First-principles data

Compound & Symmetry & Theory & Remark & Electron effective mass m* [m_e] \\
\hline
UO$_{2}$F$_{2}$ & #166 & HISS & doubtful & 7.06 \\